First-principles data

MgPt2Si in Cmcm by r2SCAN => EFG Vzz (Mg) 0.85 ×10²¹ V/m², asymmetry parameter of the electric field gradient at Mg 0.45, abs(CQ) for Mg 4.07 MHz, position of the highest-frequency peak in the magnesium NQR spectrum 1.18 MHz, EFG Vzz (Si) -2.23 ×10²¹ V/m², asymmetry parameter of the electric field gradient at Si 0.53
Ta3CP in Cmcm, No. 63 by r2SCAN => ρλ along the worst axis 16.6 ×10⁻¹⁶ Ω m²
LiBaCeSe3 in Cmcm, No. 63 by r2SCAN+rVV10 => abs(CQ) for Ba 17.1 MHz, position of the highest-frequency peak in the barium NQR spectrum 9.02 MHz
CsKUSe4 in Cmcm, No. 63 by r2SCAN+rVV10 => calculated bandgap energy 0.34 eV
NbTeS4 in P-1, No. 2 by r2SCAN+rVV10 => average net Bader charge per Nb atom 1.71 e, average net Bader charge per Te atom 0.58 e, average net Bader charge per S atom -0.57 e
Yb2Sn in P63/mmc, No. 194 by r2SCAN => formation energy from the elements -0.73 eV per atom
RbBeMnS3 in Cmcm, No. 63 by r2SCAN => distance between the nearest beryllium and sulfur atoms 2.11 Å, distance between the nearest manganese and sulfur atoms 2.39 Å, distance between the nearest rubidium and sulfur atoms 3.23 Å
Na2CeSnSe4 in P2/m, No. 10 by r2SCAN+rVV10 => D(EF) 0.93 per eV per atom